## TiNi3Zn2 (space group P-3m1), Co substituting for Ni (Co_Ni) (next to 1 Ti and 7 Zn), 16.7% Co substitution
HSE03 results
density of states within about 0.4 eV of the Fermi energy: 0.574 states/eV per atom

## SrRh6GeAs3 (space group P-6m2)
revTPSS results
density of states within about 0.4 eV of the Fermi energy: 0.467 states/eV per atom

## Mn2Ni3Ge (space group R-3m)
PBEsol+SOC results
density of states within about 0.4 eV of the Fermi energy: 0.681 states/eV per atom
largest local magnetic moment (spin contribution): 3.619 Bohr magnetons
maximum magnitude of the site-projected orbital moment: 0.020 Bohr magnetons

## Hf4FePt (space group P4/mcc)
DFT (r2SCAN) results
density of states within about 0.4 eV of the Fermi energy: 0.932 states/eV per atom

## Zr2RhPt3Si4 (space group P-4m2)
DFT (r2SCAN) results
density of states within about 0.4 eV of the Fermi energy: 0.232 states/eV per atom

## V3GaN (space group Cmcm)
HLE17 results
density of states within about 0.4 eV of the Fermi energy: 0.831 states/eV per atom

## Mg5Rh6Cu (space group Immm)
HSE12 results
density of states within about 0.4 eV of the Fermi energy: 0.408 states/eV per atom

## Ni6ZnSn (space group P-6m2), neutral Zn antisite on the Ni site (Zn_Ni) (site 2 of 2), supercell size: 24 atoms
DFT (r2SCAN) results
density of states within about 0.4 eV of the Fermi energy: 0.855 states/eV per atom
largest local magnetic moment (spin contribution): 0.239 Bohr magnetons

## Zr5Te4 (space group I4/m), Ru substituting for Zr (Ru_Zr) (12-fold site), substitution level 1/15
r²SCAN+rVV10 results
density of states within about 0.4 eV of the Fermi energy: 0.597 states/eV per atom

## Ni12Sn3Sb (space group P4/mmm), Mn substituting for Ni (Mn_Ni) (site 2 of 5), 4.17% Mn substitution
DFT (r2SCAN) results
density of states within about 0.4 eV of the Fermi energy: 0.670 states/eV per atom
near-EF spin polarization: -4.93 %
net magnetic moment of the simulation cell (spin only): 2.964 Bohr magnetons
largest local magnetic moment (spin contribution): 3.418 Bohr magnetons

## Mg2Ag2In (space group P4/mbm), Sn substituting for In (Sn_In), substitution level 1/6
r²SCAN+D3(BJ)-ATM results
remark: doubtful
density of states within about 0.4 eV of the Fermi energy: 0.255 states/eV per atom

## Nb2Ru3In (space group P4/mmm), neutral Ru antisite on the In site (Ru_In), supercell size: 24 atoms
hybrid DFT (HSE06) results
density of states within about 0.4 eV of the Fermi energy: 0.584 states/eV per atom

## copper germanium sulfide (space group Cm)
hybrid DFT (HSE06) results
density of states within about 0.4 eV of the Fermi energy: 0.012 states/eV per atom

## CuInCrS4 (space group Imma)
DFT (r2SCAN) results
density of states within about 0.4 eV of the Fermi energy: 0.512 states/eV per atom
near-EF spin polarization: 47.65 %
largest local magnetic moment (spin contribution): 2.826 Bohr magnetons

## Ti8GaC4 (space group C2/m), Sc substituting for Ti (site 2 of 2), 1 in 16
DFT (r2SCAN) results
density of states within about 0.4 eV of the Fermi energy: 0.560 states/eV per atom

## Fe3Ge (space group Fm-3m), Cu substituting for Fe (next to 8 Fe), 16.7% Cu
hybrid DFT (HSE06) results
density of states within about 0.4 eV of the Fermi energy: 0.390 states/eV per atom
near-EF spin polarization: -43.15 %
net magnetic moment of the simulation cell (spin only): 13.33 Bohr magnetons
largest local magnetic moment (spin contribution): 3.015 Bohr magnetons

## alpha-Sn (space group Fd-3m)
TM results
density of states within about 0.4 eV of the Fermi energy: 0.079 states/eV per atom

## rhombohedral molybdenum diboride, Pt substituting for Mo (Pt_Mo), substitution level 1/8
DFT (r2SCAN) results
density of states within about 0.4 eV of the Fermi energy: 0.354 states/eV per atom

## ScCo2ZnGe2 (space group P-3m1)
N12 results
density of states within about 0.4 eV of the Fermi energy: 0.675 states/eV per atom

## Zr2PdAl3 (space group R-3m), Hf substituting for Zr (Hf_Zr), substitution level 1/8
hybrid DFT (HSE06) results
density of states within about 0.4 eV of the Fermi energy: 0.631 states/eV per atom

## Pd2InPb3 (space group Fmm2)
DFT (LDA) results
density of states within about 0.4 eV of the Fermi energy: 0.401 states/eV per atom
alloy formation enthalpy from the I4/mcm parent compounds PdIn2 and PdPb2: 7.365 meV/atom

## CaRhIn4 (space group Pmma), Zn substituting for In (Zn_In) (next to 2 Ca, 8 In and 2 Rh), substitution level 1/16
DFT (r2SCAN) results
density of states within about 0.4 eV of the Fermi energy: 0.295 states/eV per atom

## Ti3Mo13 (space group Amm2)
AM05 results
density of states within about 0.4 eV of the Fermi energy: 0.635 states/eV per atom

## La3Y12Sc (space group P4/mmm), neutral Y vacancy (V_Y) (site 1 of 5), supercell size: 32 atoms
HSEsol results
density of states within about 0.4 eV of the Fermi energy: 1.365 states/eV per atom